a free-standing (100) film of 6 cation layers cut from antipolar orthorhombic (Pbca) ZrO2, indexed on a 10.1 × 5.3 × 5.1 Å cell, with 1 × (3 O replaced by 2 N) on each face per 27 Å² cell / LDA on r2SCAN+rVV10 geometries (remark: not checked against measurements; the bare film is only metastable) / E$_{sub}$ per 2 N replacing 3 O (bare film reference, NH$_{3}$ source, H$_{2}$O by-product, negative if favorable): 4.756 eV